Calculated properties

Within DFT-PBEsol, Pb$_{\mathrm{Ta}}$ (next to 4 Mo and 4 W) in Ta$_{2}$WMo$_{2}$ (space group No. 107) (10% Pb-doped) is found to have a D(E) averaged from about 0.4 eV below to about 0.4 eV above E$_{F}$ of 0.608 states/eV per atom.

In$_{\mathrm{Mn}}$ in CdMnS$_{2}$ (space group No. 160) (14.3% In-doped) was studied in DFT-PBEsol, where its cell parameter a equals 4.050 Å, its cell length c equals 19.48 Å, its ⟨d$_{NN}$⟩ (dopant site, 4-fold coordination) equals 2.580 Å and its change in cell volume per atom equals 0.957 %.